Calculations on a monoclinic LaCN2F(110) slab (No. 11) (12.6 Å thick film) with r²SCAN yield an ionization energy of 5.5 eV.
With PBEsol, we obtain for a (001) film of Sc3Ga2N5 (about 8 Å thick ({110} on the underlying cubic axes)) an a-axis lattice constant of 3.094 Å, a lattice parameter b of 4.440 Å, an average distance from each atom to its closest neighbor of 2.085 Å and a thickness d from the bottommost to the topmost atom of 5.970 Å.